Compound & Space group & System & Functional & Remark & Result & experiment \\
\hline
Al3As2Sb & P-3m1 & - & PET-OMat-S (machine-learned potential) & - & elastic constant C44 29.87 GPa; Poisson's ratio (Hill average) 0.293; longitudinal speed of sound in a polycrystal 4.905 km/s; transverse speed of sound in a polycrystal 2.654 km/s; elastic Debye temperature 322.6 K & - \\
Ag3Al4 & R-3m & - & PET-OMAD-S (machine-learned potential) & - & elastic constant C44 44.85 GPa; Poisson's ratio (Hill average) 0.322; longitudinal speed of sound in a polycrystal 4.829 km/s; transverse speed of sound in a polycrystal 2.476 km/s; elastic Debye temperature 326.1 K & - \\
Cr5FeMo4 & P4/mmm & - & SevenNet-l3i5 (machine-learned potential) & - & elastic constant C44 64.41 GPa; Poisson's ratio (Hill average) 0.371; longitudinal speed of sound in a polycrystal 5.794 km/s; transverse speed of sound in a polycrystal 2.621 km/s; elastic Debye temperature 373.0 K & - \\
La2O6SrTa & R-3 & - & SevenNet-l3i5 (machine-learned potential) & - & elastic constant C44 24.21 GPa; Poisson's ratio (Hill average) 0.328; longitudinal speed of sound in a polycrystal 4.262 km/s; transverse speed of sound in a polycrystal 2.159 km/s; elastic Debye temperature 285.7 K & - \\
Pt3PdNi4 & P4mm & - & GGA-PBEsol & - & elastic constant C44 133.2 GPa; Poisson's ratio (Hill average) 0.324; longitudinal speed of sound in a polycrystal 4.960 km/s; transverse speed of sound in a polycrystal 2.533 km/s; elastic Debye temperature 361.5 K & - \\
HfCo4Zn2Ge & P4/mmm & on the lattice of HfRu4Zn2Ge & MACE-MPA-0 (machine-learned potential) & - & elastic constant C44 50.79 GPa; Poisson's ratio (Hill average) 0.304; longitudinal speed of sound in a polycrystal 3.715 km/s; transverse speed of sound in a polycrystal 1.971 km/s; elastic Debye temperature 267.7 K & - \\
InSc2Te & R-3m & - & MACE-MPA-0 (machine-learned potential) & - & elastic constant C44 53.74 GPa; Poisson's ratio (Hill average) 0.287; longitudinal speed of sound in a polycrystal 4.150 km/s; transverse speed of sound in a polycrystal 2.267 km/s; elastic Debye temperature 257.6 K & - \\
BaNPt & P42/mmc & - & SevenNet-l3i5 (machine-learned potential) & - & elastic constant C44 38.08 GPa; Poisson's ratio (Hill average) 0.261; longitudinal speed of sound in a polycrystal 4.146 km/s; transverse speed of sound in a polycrystal 2.359 km/s; elastic Debye temperature 283.5 K & - \\
CuGa2Ta & P4/mmm & - & PET-OMat-S (machine-learned potential) & - & elastic constant C44 72.91 GPa; Poisson's ratio (Hill average) 0.276; longitudinal speed of sound in a polycrystal 4.652 km/s; transverse speed of sound in a polycrystal 2.586 km/s; elastic Debye temperature 347.8 K & - \\
MgO4V2 & R3m & - & PET-OMat-S (machine-learned potential) & not the ground state & elastic constant C44 53.06 GPa; Poisson's ratio (Hill average) 0.344; longitudinal speed of sound in a polycrystal 7.631 km/s; transverse speed of sound in a polycrystal 3.726 km/s; elastic Debye temperature 556.4 K & - \\
LiO4RbW & P63 & - & r²SCAN & doubtful: the cell is unstable against strain in DFT & elastic constant C44 6.03 GPa; Poisson's ratio (Hill average) 0.342; longitudinal speed of sound in a polycrystal 2.980 km/s; transverse speed of sound in a polycrystal 1.460 km/s; elastic Debye temperature 185.7 K & - \\
Cd2STe3Zn2 & R3m & - & PET-OMat-S (machine-learned potential) & - & elastic constant C44 15.76 GPa; Poisson's ratio (Hill average) 0.332; longitudinal speed of sound in a polycrystal 3.389 km/s; transverse speed of sound in a polycrystal 1.698 km/s; elastic Debye temperature 181.7 K & - \\
FeTa2Zn & P4/mmm & - & MACE-MPA-0 (machine-learned potential) & - & elastic constant C44 77.85 GPa; Poisson's ratio (Hill average) 0.366; longitudinal speed of sound in a polycrystal 4.184 km/s; transverse speed of sound in a polycrystal 1.921 km/s; elastic Debye temperature 260.4 K & - \\
Ta3Ru4Zn & R-3m & on the lattice of V3Ru4Zn & PET-OMat-S (machine-learned potential) & - & elastic constant C44 115.8 GPa; Poisson's ratio (Hill average) 0.350; longitudinal speed of sound in a polycrystal 6.193 km/s; transverse speed of sound in a polycrystal 2.975 km/s; elastic Debye temperature 417.4 K & - \\
scandium arsenide (ScAs) & P63/mmc & cell parameters taken from ScSb & PET-OMat-S (machine-learned potential) & - & elastic constant C44 27.43 GPa; Poisson's ratio (Hill average) 0.088; longitudinal speed of sound in a polycrystal 4.205 km/s; transverse speed of sound in a polycrystal 2.827 km/s; elastic Debye temperature 309.4 K & - \\
Ga6As5Sb & P3m1 & - & MACE-MPA-0+D3(BJ) (machine-learned potential) & - & elastic constant C44 29.14 GPa; Poisson's ratio (Hill average) 0.292; Vickers hardness (empirical estimate) 4.931 GPa; longitudinal speed of sound in a polycrystal 4.567 km/s; transverse speed of sound in a polycrystal 2.475 km/s; elastic Debye temperature 286.1 K & - \\
GeSn2Ti3Zr3 & P-62m & - & PET-OMat-S (machine-learned potential) & - & elastic constant C44 80.23 GPa; Poisson's ratio (Hill average) 0.273; longitudinal speed of sound in a polycrystal 5.364 km/s; transverse speed of sound in a polycrystal 2.998 km/s; elastic Debye temperature 365.1 K & - \\
Ag3TlGa2Te6 & I-4 & - & GGA-PBEsol & - & elastic constant C44 21.23 GPa; Poisson's ratio (Hill average) 0.346; longitudinal speed of sound in a polycrystal 3.236 km/s; transverse speed of sound in a polycrystal 1.569 km/s; elastic Debye temperature 166.7 K & - \\
Co3Cu4Ta3 & P3m1 & - & EAM (force field) & - & elastic constant C44 42.55 GPa; Poisson's ratio (Hill average) 0.409 & - \\
Ge2MnVZr2 & P-4m2 & - & MACE-MPA-0 (machine-learned potential) & - & elastic constant C44 66.54 GPa; Poisson's ratio (Hill average) 0.285 & - \\
Cr2O8PbSr & I-4m2 & - & PET-OMAD-S (machine-learned potential) & - & elastic constant C44 19.34 GPa; Poisson's ratio (Hill average) 0.362; longitudinal speed of sound in a polycrystal 4.256 km/s; transverse speed of sound in a polycrystal 1.981 km/s; elastic Debye temperature 267.2 K & - \\
Zr2V2SiGe & I4mm & - & PET-OMat-S (machine-learned potential) & - & elastic constant C44 93.29 GPa; Poisson's ratio (Hill average) 0.287 & - \\
Ge3NiSr & I4mm & - & PET-OMat-S (machine-learned potential) & - & elastic constant C44 40.11 GPa; Poisson's ratio (Hill average) 0.292; longitudinal speed of sound in a polycrystal 4.385 km/s; transverse speed of sound in a polycrystal 2.378 km/s; elastic Debye temperature 293.6 K & - \\
HfP4V6 & P-6m2 & cell parameters taken from HfCr6P4 & MACE-MPA-0 (machine-learned potential) & - & elastic constant C44 159.4 GPa; Poisson's ratio (Hill average) 0.341; longitudinal speed of sound in a polycrystal 8.107 km/s; transverse speed of sound in a polycrystal 3.983 km/s; elastic Debye temperature 575.2 K & - \\
AlCu2Pd & P4/mmm & - & EAM (force field) & doubtful: it relaxed to a cell whose proportions differ from the given one's by over 8% & elastic constant C44 54.63 GPa; Poisson's ratio (Hill average) 0.375 & - \\
CuAu-ordered copper indium sulfide & P-4m2 & - & PET-OMat-S (machine-learned potential) & - & elastic constant C44 34.89 GPa; Poisson's ratio (Hill average) 0.328; longitudinal speed of sound in a polycrystal 4.625 km/s; transverse speed of sound in a polycrystal 2.340 km/s; elastic Debye temperature 279.8 K & CuInS2 (chalcopyrite, I-42d): Debye temperature = 273 K (low-temperature limit, T to 0 K) \\
Cu3Hf2Ni3 & R32 & - & MACE-MPA-0 (machine-learned potential) & - & elastic constant C44 54.43 GPa; Poisson's ratio (Hill average) 0.407; longitudinal speed of sound in a polycrystal 4.172 km/s; transverse speed of sound in a polycrystal 1.649 km/s; elastic Debye temperature 231.8 K & - \\
Au4Cu3Hg & I4/mmm & - & MACE-MPA-0 (machine-learned potential) & - & elastic constant C44 31.54 GPa; Poisson's ratio (Hill average) 0.408; longitudinal speed of sound in a polycrystal 3.126 km/s; transverse speed of sound in a polycrystal 1.234 km/s; elastic Debye temperature 164.1 K & - \\
CrNi3S4 & P-43m & - & r²SCAN & - & elastic constant C44 16.54 GPa; largest spin moment on one atom 0.529 μB; Poisson's ratio (Hill average) 0.316; longitudinal speed of sound in a polycrystal 4.677 km/s; transverse speed of sound in a polycrystal 2.428 km/s; elastic Debye temperature 312.8 K & - \\
Fe4MnNi2Pt4Ru & P4mm & - & PET-OMat-S (machine-learned potential) & - & elastic constant C44 108.3 GPa; Poisson's ratio (Hill average) 0.285; longitudinal speed of sound in a polycrystal 4.605 km/s; transverse speed of sound in a polycrystal 2.526 km/s; elastic Debye temperature 352.8 K & - \\
Ni2Pd & P-3m1 & - & EAM (force field) & - & elastic constant C44 47.15 GPa; Poisson's ratio (Hill average) 0.336; longitudinal speed of sound in a polycrystal 4.662 km/s; transverse speed of sound in a polycrystal 2.320 km/s; elastic Debye temperature 334.1 K & - \\
Co2Ni & Fd-3m & - & BEEF-vdW & - & elastic constant C44 84.17 GPa; largest spin moment on one atom 1.766 μB; Poisson's ratio (Hill average) 0.315; longitudinal speed of sound in a polycrystal 5.675 km/s; transverse speed of sound in a polycrystal 2.949 km/s; elastic Debye temperature 432.9 K & - \\